First-principles data

Task: estimate the the study of adsorption in HSE06+D4 (starting from r²SCAN's structures) result for the Mn2Sb3O6Cl (010) surface [P2/c].
Answer: adsorption energy of CO by HSE06+D4 -0.06 eV

Task: estimate the r²SCAN+rVV10 result for ordered Mg0.4Cd0.2Zn0.4Te [I-4m2].
Answer: elongation of the equilibrium shape 1, flatness of the equilibrium shape 1.041, share of the equilibrium shape on its main form of face 62 %, mean surface energy of the equilibrium shape 0.43 J/m², formation energy of a 5 nm particle -0.603 eV per atom and sphericity of the equilibrium shape 0.92

Q: What does r2SCAN give for the CuAl8Si7O28 (10-1) surface [P1]?
A: The surface energy is 1.01 J/m2.

Task: estimate the r2SCAN result for MgCd2O3 [Cmc21].
Answer: energy of formation -1.75 eV/atom

Task: estimate the r2SCAN result for V2Mn3Ga [Cmmm].
Answer: energy of formation -0.28 eV/atom

Q: What does r2SCAN give for YPtGe [Pnma] (face: (1 0 1))?
A: The mean surface energy of the equilibrium shape is 1.31 J/m², the share of the equilibrium shape on its main form of face is 39.4 %, the flatness of the equilibrium shape is 1.19, the elongation of the equilibrium shape is 1.06, the sphericity of the equilibrium shape is 0.93 and the formation energy of a 5 nm particle is -1.026 eV per atom.

Task: estimate the r2SCAN result for a Cu interstitial defect in neodymium magnesium titanate (Nd2MgTiO6) [P21/c] (remark: 4f moments left out).
Answer: change of the cell's net moment with one Cu atom added 1 μB

Task: estimate the r2SCAN result for the ordered FeGa0.2Al0.8 (103) surface [P4/mmm].
Answer: work function 4.32 eV

Q: What does r²SCANh give for BiInO4 [P2/c]?
A: The net moment is 0.00 μB/atom.

Q: What does r2SCAN give for Ta2Se2S [P21/m]?
A: The net moment is 0.00 μB/atom.

Task: estimate the r2SCAN result for Ti6PdGaN2 [Fm-3m] (remark: the magnetic order is undecided).
Answer: net moment 0.17 μB/atom

Q: What does r2SCAN give for Sc3Os2Tl [P4/mmm]?
A: The energy of formation is -0.46 eV/atom.